Relaxed structures from a DFT study of Be on In's site at the In core of the Lomer edge dislocation in InP (F-43m)

They can include metastable forms and reference structures, such as a clean host or a free molecule. Learned potentials proposed many of the starting structures, and made any amorphous part.

The defect in the dipole's cell (BeIn279P280, net moment 0.5 μB), relaxed in r2SCAN:
560
Lattice="20.6708 -20.9767 -2.0937 20.6722 20.9767 2.0832 0 0 16.707" pbc="T T T"
In 9.607 -1.231 -0.081
In 20.702 -18.763 -0.005
P 22.861 -17.261 -0.007
P 18.733 -17.202 -0.004
In 21.267 -12.776 -0.007
In 25.405 -12.821 -0.014
In 17.209 -12.651 -0.002
In 13.131 -12.454 -0.002
P 27.555 -11.359 -0.009
P 23.356 -11.273 -0.009
P 19.283 -11.204 -0.005
P 11.022 -11.099 0
P 15.231 -11.102 0.003
In 8.942 -6.923 0
In 13.067 -6.9 -0.016
In 17.193 -6.84 -0.002
In 21.208 -6.747 -0.005
In 25.364 -6.74 -0.007
In 29.588 -6.66 -0.007
In 33.8 -6.658 -0.008
P 10.994 -5.507 -0.026
P 6.953 -5.404 -0.023
P 15.107 -5.442 0.009
P 19.126 -5.232 -0.003
P 23.239 -5.229 -0.005
P 27.418 -5.179 -0.006
P 35.969 -5.178 -0.01
P 31.693 -5.071 -0.008
In 12.344 -1.165 0.049
In 5.702 -0.854 0.004
In 1.561 -0.766 0
In 16.322 -0.842 0.006
In 20.48 -0.764 -0.002
In 24.689 -0.735 -0.005
In 28.962 -0.651 -0.007
In 34.427 -0.651 -0.009
In 38.698 -0.735 -0.01
P 9.063 -2.561 2.049
P 20.228 -20.207 2.083
In 23.123 -15.788 2.082
In 19.005 -15.74 2.085
P 25.283 -14.322 2.081
P 21.113 -14.248 2.083
P 17.115 -14.08 2.087
In 19.296 -9.758 2.084
In 23.372 -9.771 2.082
In 27.551 -9.808 2.081
In 11.021 -9.692 2.085
In 15.205 -9.684 2.081
P 8.921 -8.322 2.087
P 13.109 -8.303 2.077
P 17.268 -8.255 2.087
P 25.454 -8.262 2.082
P 21.317 -8.228 2.083
P 29.619 -8.217 2.08
In 11.004 -4.119 2.082
In 7.06 -4.012 2.086
In 14.978 -4.005 2.088
In 18.903 -3.766 2.085
In 23.02 -3.741 2.083
In 27.268 -3.664 2.082
In 36.119 -3.663 2.079
In 31.694 -3.516 2.08
P 12.959 -2.576 2.083
P 5.246 -2.285 2.091
P 16.79 -2.278 2.087
P 20.881 -2.221 2.083
P 25.046 -2.208 2.083
P 38.338 -2.207 2.078
P 29.363 -2.115 2.081
P 34.023 -2.115 2.08
In 8.508 2.001 2.09
In 13.535 2.02 2.095
In 4.211 2.18 2.088
In 17.834 2.188 2.087
In 22.014 2.216 2.085
In 26.098 2.253 2.083
In 37.291 2.252 2.079
In 29.917 2.755 2.082
In 33.47 2.753 2.079
P 11.023 3.204 2.086
P 6.464 3.602 2.085
P 15.584 3.611 2.085
P 19.856 3.72 2.085
P 23.983 3.774 2.084
P 27.81 4.071 2.083
P 35.577 4.07 2.079
P 31.694 4.47 2.081
In 8.945 8.004 2.085
In 13.1 8.009 2.086
In 17.318 8.171 2.084
In 21.454 8.209 2.084
In 25.506 8.326 2.085
In 29.584 8.524 2.083
P 11.022 9.599 2.085
P 15.162 9.623 2.085
P 19.366 9.714 2.083
P 23.437 9.78 2.083
P 27.483 9.873 2.087
In 17.355 14.241 2.084
In 21.513 14.235 2.083
In 25.541 14.166 2.068
P 23.59 15.749 2.082
P 19.479 15.751 2.083
In 20.702 -18.764 4.171
P 22.861 -17.261 4.171
P 18.733 -17.205 4.172
In 21.265 -12.775 4.172
In 25.404 -12.821 4.176
In 17.199 -12.64 4.172
In 13.13 -12.45 4.173
P 27.554 -11.359 4.17
P 23.354 -11.273 4.173
P 19.281 -11.204 4.172
P 11.022 -11.093 4.174
P 15.222 -11.085 4.173
In 8.945 -6.917 4.175
In 13.082 -6.907 4.173
In 17.185 -6.827 4.172
In 21.206 -6.747 4.17
In 25.363 -6.74 4.17
In 29.588 -6.66 4.168
In 33.799 -6.658 4.168
P 11.01 -5.523 4.175
P 6.934 -5.428 4.175
P 15.103 -5.427 4.173
P 19.127 -5.231 4.171
P 23.238 -5.228 4.17
P 27.418 -5.18 4.17
P 35.967 -5.178 4.167
P 31.692 -5.071 4.168
In 9.639 -1.228 4.174
In 12.38 -1.224 4.175
In 1.561 -0.767 4.176
In 5.711 -0.848 4.176
In 16.319 -0.838 4.172
In 20.479 -0.765 4.171
In 24.689 -0.735 4.171
In 28.961 -0.651 4.169
In 34.426 -0.652 4.168
In 38.697 -0.736 4.166
P 7.928 0.611 4.175
P 14.101 0.613 4.174
P 3.748 0.737 4.176
P 18.291 0.739 4.172
P 22.484 0.769 4.172
P 26.695 0.834 4.171
P 36.691 0.834 4.167
P 30.576 1.374 4.17
P 32.809 1.373 4.167
In 11.022 4.805 4.174
In 6.657 5.097 4.175
In 15.39 5.108 4.173
In 19.594 5.197 4.174
In 23.71 5.237 4.172
In 27.697 5.504 4.172
In 35.69 5.502 4.168
In 31.694 5.821 4.17
P 8.921 6.437 4.174
P 13.123 6.44 4.174
P 17.436 6.663 4.173
P 21.605 6.735 4.173
P 25.599 6.896 4.174
P 29.59 7.135 4.172
P 33.798 7.134 4.17
In 11.022 11.164 4.174
In 15.166 11.175 4.173
In 19.349 11.217 4.172
In 23.428 11.234 4.167
In 27.495 11.284 4.17
P 17.263 12.719 4.172
P 25.454 12.741 4.16
P 13.095 12.761 4.174
P 21.402 12.756 4.171
In 19.694 17.237 4.172
In 23.808 17.209 4.173
P 21.83 18.756 4.171
P 20.229 -20.207 6.26
In 23.128 -15.79 6.261
In 19.008 -15.74 6.259
P 21.117 -14.25 6.261
P 25.296 -14.336 6.266
P 17.117 -14.081 6.256
In 19.295 -9.757 6.259
In 23.369 -9.765 6.259
In 27.552 -9.805 6.258
In 11.021 -9.692 6.263
In 15.205 -9.683 6.264
P 8.921 -8.322 6.262
P 13.108 -8.303 6.27
P 17.267 -8.254 6.257
P 25.454 -8.261 6.258
P 21.315 -8.225 6.259
P 29.62 -8.216 6.257
In 11.003 -4.119 6.267
In 7.06 -4.012 6.263
In 14.977 -4.005 6.257
In 18.902 -3.766 6.258
In 23.02 -3.741 6.258
In 27.268 -3.664 6.258
In 36.119 -3.663 6.256
In 31.694 -3.516 6.257
P 9.062 -2.561 6.299
P 12.959 -2.575 6.266
P 5.245 -2.285 6.261
P 16.79 -2.278 6.257
P 20.881 -2.221 6.259
P 25.046 -2.208 6.259
P 38.338 -2.207 6.255
P 29.363 -2.115 6.257
P 34.023 -2.115 6.257
In 8.508 2.002 6.26
In 13.535 2.021 6.252
In 4.211 2.18 6.264
In 17.833 2.188 6.258
In 22.013 2.215 6.259
In 26.097 2.252 6.259
In 37.291 2.251 6.255
In 29.917 2.754 6.259
In 33.47 2.752 6.256
P 11.023 3.204 6.262
P 6.464 3.602 6.265
P 15.584 3.612 6.262
P 19.856 3.719 6.261
P 23.982 3.772 6.26
P 27.81 4.07 6.259
P 35.577 4.068 6.255
P 31.694 4.468 6.257
In 8.945 8.004 6.264
In 13.1 8.01 6.262
In 17.319 8.172 6.262
In 21.458 8.215 6.26
In 25.508 8.332 6.26
In 29.584 8.53 6.258
P 11.022 9.599 6.263
P 15.163 9.623 6.262
P 19.368 9.715 6.261
P 23.441 9.789 6.26
P 27.485 9.883 6.259
In 25.526 14.149 6.259
In 17.352 14.24 6.261
In 21.507 14.234 6.26
P 23.584 15.745 6.259
P 19.474 15.75 6.261
In 20.707 -18.763 8.347
P 22.87 -17.265 8.349
P 18.737 -17.204 8.348
In 21.267 -12.774 8.348
In 25.403 -12.815 8.347
In 17.209 -12.65 8.345
In 13.131 -12.454 8.348
P 27.556 -11.358 8.346
P 23.354 -11.269 8.347
P 19.283 -11.203 8.347
P 11.022 -11.099 8.348
P 15.231 -11.101 8.342
In 8.941 -6.923 8.35
In 17.193 -6.839 8.347
In 21.207 -6.746 8.347
In 25.364 -6.739 8.346
In 29.589 -6.659 8.345
In 33.8 -6.657 8.345
P 15.106 -5.441 8.336
P 19.125 -5.231 8.347
P 23.238 -5.228 8.347
P 27.418 -5.179 8.347
P 35.97 -5.178 8.345
P 31.694 -5.07 8.345
In 12.342 -1.163 8.299
In 5.702 -0.854 8.348
In 16.322 -0.842 8.339
In 20.479 -0.764 8.346
In 24.689 -0.736 8.347
In 28.961 -0.651 8.346
In 34.427 -0.651 8.345
In 38.698 -0.735 8.343
P 7.911 0.613 8.347
P 14.107 0.62 8.344
P 18.288 0.739 8.347
P 22.484 0.77 8.348
P 26.694 0.834 8.347
P 36.693 0.834 8.344
P 30.577 1.374 8.347
P 32.81 1.373 8.344
In 11.021 4.805 8.348
In 19.595 5.199 8.347
In 23.71 5.238 8.347
In 27.698 5.504 8.347
In 35.692 5.502 8.343
In 31.694 5.821 8.344
P 21.606 6.736 8.347
P 25.599 6.896 8.346
P 29.59 7.135 8.344
P 33.799 7.133 8.343
In 19.35 11.218 8.35
In 27.495 11.284 8.348
P 21.402 12.757 8.35
In 19.694 17.237 8.349
In 23.807 17.209 8.346
P 21.83 18.756 8.348
In 13.067 -6.899 8.363
P 10.993 -5.506 8.374
P 6.953 -5.403 8.373
In 9.607 -1.23 8.429
In 1.561 -0.767 8.353
P 3.746 0.739 8.353
In 6.671 5.073 8.368
In 15.386 5.106 8.351
P 8.922 6.434 8.354
P 13.122 6.44 8.351
P 17.434 6.66 8.351
In 11.023 11.166 8.35
In 15.166 11.176 8.351
In 23.428 11.234 8.353
P 17.263 12.719 8.35
P 25.454 12.741 8.358
P 13.096 12.762 8.351
P 12.928 -2.647 10.339
P 20.247 -20.21 10.436
In 23.128 -15.789 10.435
In 19.008 -15.74 10.436
P 25.29 -14.326 10.435
P 21.118 -14.25 10.436
P 17.118 -14.081 10.435
In 19.3 -9.759 10.436
In 23.372 -9.766 10.435
In 27.553 -9.805 10.434
In 11.019 -9.703 10.439
In 15.223 -9.705 10.431
P 8.917 -8.338 10.431
P 13.123 -8.335 10.428
P 17.271 -8.256 10.437
P 25.455 -8.26 10.435
P 21.317 -8.225 10.436
P 29.621 -8.215 10.434
In 15.007 -4.045 10.425
In 18.904 -3.77 10.435
In 23.02 -3.742 10.435
In 27.268 -3.664 10.435
In 36.124 -3.662 10.433
In 31.696 -3.515 10.434
P 5.266 -2.28 10.444
P 16.781 -2.279 10.433
P 20.878 -2.221 10.434
P 25.045 -2.208 10.436
P 38.346 -2.207 10.432
P 29.363 -2.115 10.434
P 34.026 -2.114 10.434
In 13.502 2.031 10.404
In 4.223 2.178 10.441
In 17.827 2.196 10.424
In 22.012 2.216 10.435
In 26.097 2.253 10.435
In 37.294 2.252 10.432
In 29.918 2.754 10.436
In 33.472 2.754 10.432
P 11.016 3.202 10.437
P 15.569 3.604 10.442
P 19.854 3.722 10.436
P 23.982 3.774 10.435
P 27.81 4.07 10.435
P 35.58 4.069 10.431
P 31.695 4.47 10.433
In 8.948 8.006 10.44
In 13.1 8.011 10.438
In 17.318 8.172 10.439
In 21.453 8.209 10.437
In 25.506 8.326 10.435
In 29.584 8.524 10.433
P 11.023 9.602 10.439
P 15.162 9.624 10.439
P 19.367 9.714 10.438
P 23.437 9.78 10.437
P 27.483 9.874 10.431
In 17.355 14.241 10.439
In 21.513 14.235 10.438
P 23.59 15.749 10.437
P 19.479 15.751 10.438
In 10.941 -4.159 10.505
In 7.11 -3.975 10.456
In 8.515 1.925 10.47
P 6.494 3.567 10.463
In 25.541 14.166 10.45
P 9.111 -2.47 10.644
In 20.708 -18.764 12.525
P 22.87 -17.265 12.522
P 18.738 -17.204 12.524
In 21.268 -12.776 12.524
In 25.403 -12.815 12.522
In 17.208 -12.65 12.525
In 13.134 -12.455 12.527
P 27.556 -11.358 12.522
P 23.354 -11.269 12.524
P 19.284 -11.205 12.525
P 11.023 -11.102 12.527
P 15.231 -11.098 12.526
In 8.916 -6.955 12.528
In 13.118 -6.961 12.527
In 17.199 -6.838 12.526
In 21.21 -6.747 12.525
In 25.365 -6.739 12.523
In 29.589 -6.659 12.523
In 33.801 -6.657 12.522
P 11.023 -5.615 12.528
P 6.942 -5.42 12.528
P 15.108 -5.439 12.526
P 19.128 -5.23 12.525
P 23.239 -5.227 12.524
P 27.419 -5.179 12.524
P 35.971 -5.177 12.521
P 31.694 -5.07 12.522
Be 8.972 -1.52 12.528
In 12.925 -1.526 12.527
In 1.583 -0.769 12.53
In 5.757 -0.841 12.529
In 16.393 -0.833 12.526
In 20.494 -0.77 12.525
In 24.692 -0.735 12.525
In 28.963 -0.651 12.523
In 34.431 -0.65 12.522
In 38.708 -0.734 12.52
P 8.136 0.409 12.529
P 3.784 0.732 12.529
P 14.09 0.652 12.527
P 18.315 0.767 12.525
P 22.488 0.774 12.525
P 26.696 0.835 12.524
P 36.7 0.834 12.521
P 30.579 1.374 12.524
P 32.812 1.374 12.521
In 11.027 4.803 12.527
In 6.665 5.093 12.528
In 15.384 5.109 12.527
In 19.592 5.196 12.526
In 23.709 5.237 12.524
In 27.697 5.503 12.524
In 35.693 5.502 12.52
In 31.695 5.821 12.522
P 8.926 6.436 12.528
P 13.122 6.442 12.527
P 17.433 6.66 12.527
P 21.603 6.732 12.525
P 25.598 6.895 12.524
P 29.59 7.134 12.522
P 33.8 7.133 12.521
In 11.024 11.167 12.528
In 15.166 11.176 12.527
In 19.349 11.218 12.526
In 23.422 11.227 12.525
In 27.49 11.271 12.52
P 17.263 12.72 12.527
P 25.45 12.729 12.527
P 13.096 12.763 12.528
P 21.402 12.757 12.526
In 19.704 17.239 12.527
In 23.826 17.21 12.524
P 21.845 18.756 12.526
P 9.111 -2.47 14.412
P 20.229 -20.206 14.613
In 23.129 -15.79 14.61
In 19.008 -15.741 14.613
P 21.118 -14.25 14.612
P 25.296 -14.336 14.603
P 17.118 -14.081 14.614
In 19.3 -9.759 14.613
In 23.371 -9.766 14.612
In 27.553 -9.806 14.61
In 11.019 -9.703 14.616
In 15.223 -9.705 14.621
P 8.917 -8.338 14.625
P 13.123 -8.336 14.626
P 17.271 -8.256 14.614
P 25.455 -8.261 14.612
P 21.317 -8.225 14.613
P 29.62 -8.216 14.611
In 10.941 -4.159 14.551
In 7.11 -3.975 14.6
In 15.008 -4.045 14.628
In 18.905 -3.771 14.616
In 23.02 -3.742 14.613
In 27.268 -3.664 14.612
In 36.124 -3.662 14.609
In 31.696 -3.515 14.611
P 5.266 -2.28 14.614
P 16.782 -2.279 14.618
P 20.879 -2.221 14.616
P 25.045 -2.207 14.613
P 38.346 -2.207 14.608
P 29.363 -2.114 14.611
P 34.026 -2.114 14.61
In 8.515 1.925 14.587
In 4.223 2.178 14.618
In 17.827 2.195 14.626
In 22.012 2.216 14.616
In 26.097 2.253 14.613
In 37.294 2.252 14.609
In 29.918 2.755 14.612
In 33.472 2.754 14.61
P 11.016 3.202 14.618
P 6.494 3.567 14.594
P 15.569 3.604 14.611
P 19.853 3.721 14.616
P 23.982 3.774 14.613
P 27.811 4.07 14.613
P 35.58 4.069 14.609
P 31.695 4.47 14.611
In 8.948 8.006 14.615
In 13.1 8.011 14.617
In 17.318 8.172 14.615
In 21.453 8.209 14.613
In 25.506 8.327 14.613
In 29.583 8.522 14.611
P 11.023 9.602 14.616
P 15.162 9.624 14.616
P 19.367 9.714 14.614
P 23.436 9.779 14.613
P 27.484 9.874 14.612
In 17.356 14.241 14.615
In 21.514 14.236 14.614
In 25.532 14.154 14.613
P 19.481 15.752 14.614
P 23.592 15.75 14.613
P 12.929 -2.647 14.714
In 13.501 2.031 14.65
P 7.911 0.613 16.71
P 14.107 0.619 16.71
P 3.746 0.739 16.707
P 18.288 0.74 16.704
P 22.484 0.77 16.703
P 26.695 0.835 16.701
P 36.693 0.835 16.697
P 30.577 1.375 16.701
P 32.81 1.374 16.698
In 11.021 4.805 16.707
In 6.671 5.073 16.689
In 15.386 5.105 16.703
In 19.594 5.197 16.705
In 23.71 5.237 16.702
In 27.697 5.503 16.701
In 35.693 5.502 16.698
In 31.695 5.821 16.699
P 8.923 6.434 16.702
P 13.122 6.44 16.704
P 17.433 6.66 16.702
P 21.604 6.734 16.703
P 25.599 6.895 16.702
P 29.59 7.134 16.701
P 33.8 7.133 16.699
In 11.023 11.166 16.705
In 15.166 11.176 16.704
In 19.349 11.218 16.702
In 23.422 11.227 16.702
In 27.49 11.271 16.704
P 17.263 12.719 16.703
P 25.45 12.729 16.699
P 13.096 12.762 16.704
P 21.402 12.757 16.702
In 19.704 17.239 16.702
In 23.827 17.211 16.703
P 21.845 18.756 16.701
